At the r2SCAN meta-GGA level, Fe$_{4}$TaY (F-43m) shows an average partial charge on yttrium by Bader partitioning of 1.48 e, an average partial charge on tantalum by Bader partitioning of 0.51 e and an average partial charge on iron by Bader partitioning of -0.50 e.

According to r²SCAN+U, KCeVWO6 (Cm) has a hole mass along the b-axis of 1.9 mₑ and a m$_{h}$* along c of 2.0 mₑ.

According to r2SCAN meta-GGA, Pu$_{2}$NiNaS$_{4}$ (Cmcm) has a magnitude of C$_{Q}$(Ni) of 14.3 MHz and a position of the highest-frequency peak in the nickel NQR spectrum of 7.77 MHz.

According to r²SCAN+U shifted to the HSE06 gap, CuFe$_{5}$P$_{6}$O$_{24}$ (R3) has a calculated energy difference ΔE (absorption onset minus band gap) of 0.02 eV, a lowest photon energy with direct absorption coefficient α$_{dir}$ ≥ 10 μm⁻¹ of 2.19 eV, an α at 589 nm (direct transitions only) of 0.00 per μm and an ideal PCE at 0.5 μm absorber thickness (direct transitions only) of 19.6 %.